Calculated properties

## ScInN2 in R-3m, rhombohedral, -3.6% biaxial strain in the (0001) plane
DFT-LDA results
frequency of the lowest Γ-point optical mode (negative values denote imaginary frequencies): 146.1 1/cm

## MgCd5S6 in P31m
GLLB-SC results
hole effective mass m_h* harmonically averaged over directions: 0.511 m_e